r²SCAN+U run on Mg15Ni14O32 (R32), temperature: 300 finished: Γ_4ph/Γ_total of heat-carrying phonons at 300 K (r2SCAN+U, BTE) = 2.5 %, phonon mean free path at 50% cumulative lattice thermal conductivity at 300 K (BTE, r2SCAN+U) = 91.3 nm